Simulation summary

cubic TiC (space group Fm-3m), interstitial Sb (Sb_i) by RPBE on r²SCAN geometries (remark: not checked against measurements; it pushes an atom of C off its site) => heat of solution of Sb from bulk antimony 9.01 eV
cubic ScAl (space group Pm-3m), Al-site Cr (CrAl) by RPBE on r²SCAN geometries (remark: not checked against measurements) => dissolution energy of Cr with elemental bulk Cr and Al as reference states 1.00 eV
cubic RhAl (space group Pm-3m), Al-site Fe (FeAl) by PBEsol on r²SCAN geometries (remark: not checked against measurements) => dissolution energy of Fe with elemental bulk Fe and Al as reference states 2.04 eV
cubic RuAl (space group Pm-3m), Ru-site La (LaRu), chemical-potential range limited by precipitation of the pure elements or by vacancies forming spontaneously, without other compounds as competing phases by RPBE on r²SCAN geometries (remark: not checked against measurements) => La impurity formation energy in the Ru-rich limit, referenced to bulk La 2.82 eV, La impurity formation energy in the Al-rich limit, referenced to bulk La 1.55 eV
tetragonal IrO2 (space group P4_2/mnm), O-site Fe (FeO) by optB86b-vdW on r²SCAN geometries (remark: not checked against measurements) => E_sol(Fe) vs. bulk Fe and O2 4.58 eV
additional platinum atom in the amorphous TiB2 matrix, initially placed in the largest voids and relaxed, averaged over sites by DFT (r2SCAN) (remark: not checked against measurements; a learned potential made the glass; the glass settled further at some sites; an estimate, as the glass settled further at some sites) => heat of solution relative to bulk Pt -0.58 eV
tetragonal Ti2CN (space group I4_1/amd), Ti-site Pd (PdTi), ordered alloy by DFT (r2SCAN) (remark: not checked against measurements) => dissolution energy of Pd with elemental bulk Pd and Ti as reference states 6.17 eV
hexagonal NbB2 (space group P6/mmm), V_Nb–F complex, F in a 1B shell, host B pushed off the lattice, vacancy formation included, source HF, product H2, removed Nb as the pure element by PBEsol on rescaled r²SCAN geometries (remark: not checked against measurements; the real crystal is probably full of vacancies, unlike this ideal one) => solution energy without ZPE correction 4.59 eV, solution energy including r2SCAN zero-point energy 4.57 eV
OsAl (space group Pm-3m), In on Os's site, rich limits set by the pure elements or spontaneous vacancies, ignoring other compounds by PBEsol on r²SCAN geometries (remark: not checked against measurements) => In impurity formation energy in the Os-rich limit, referenced to bulk In 1.13 eV, In impurity formation energy in the Al-rich limit, referenced to bulk In 0.42 eV
additional platinum atom in the amorphous Hf41Si11N48 matrix, initially placed in the largest voids and relaxed, averaged over sites by RPBE on r²SCAN geometries (remark: not checked against measurements; a learned potential made the glass) => heat of solution relative to bulk Pt -0.76 eV
cubic RuTi (space group Pm-3m), Ru-site K (KRu), chemical-potential range limited by precipitation of the pure elements or by vacancies forming spontaneously, without other compounds as competing phases by PBEsol on r²SCAN geometries (remark: not checked against measurements) => K impurity formation energy in the Ru-rich limit, referenced to bulk K 7.34 eV, K impurity formation energy in the Ti-rich limit, referenced to bulk K 5.83 eV
additional iridium atom in the amorphous La2Si2O7 matrix, q = -1, midgap Fermi level, mean over the most stable site in each supercell by DD-PBE0 on r²SCAN geometries (remark: not checked against measurements; a learned potential made the glass) => solution energy with a gas-phase Ir atom as reference -2.04 eV
hexagonal Pd2Si (space group P-62m), Pd-site W (WPd), most favorable crystallographically distinct site, rich conditions limited only by the pure elements or spontaneous vacancies, no other intermetallics or compounds included by optB86b-vdW on r²SCAN geometries (remark: not checked against measurements) => W impurity formation energy in the Pd-rich limit, referenced to bulk W 2.36 eV, W impurity formation energy in the Si-rich limit, referenced to bulk W 1.35 eV
cubic TaC (space group Fm-3m), interstitial Mg (Mg_i) by optB86b-vdW on r²SCAN geometries (remark: not checked against measurements) => heat of solution of Mg from bulk magnesium 9.64 eV
cubic Ni3Si (space group Pm-3m), interstitial Cl (Cl_i), energetically most favorable site, Cl supplied by HCl precursor, H2 given off by r²SCAN+rVV10 on rescaled r²SCAN geometries (remark: not checked against measurements; the small cell strains the interstitial, raising its energy) => solution energy without ZPE correction 7.50 eV, solution energy including r2SCAN zero-point energy 7.52 eV
additional cobalt atom in the amorphous Zn2SiO4 matrix, q = +1, midgap Fermi level, mean over the most stable site in each supercell by HSE06 on r²SCAN geometries (remark: not checked against measurements; a learned potential made the glass; charge or spin leaves the guest in some cells; an electronic state is unsure) => solution energy with a gas-phase Co atom as reference -3.80 eV